Simulation summary

formula; space group; functional; surface energy [J m⁻²]
orthorhombic Zn₂HgSi₃As₆ (131) surface; Fdd2, #43; r2SCAN; 0.7
cubic VTaCs₂N₄ (100) surface; F4̄3m, #216; r2SCAN; 1.5
rhombohedral TcIn₂₂Sc₈CaS₄₈ (0001) surface; R3, #146; r2SCAN; 0.3
monoclinic AlBa₃N₃ (100) surface; P2₁/c, #14; r2SCAN; 0.3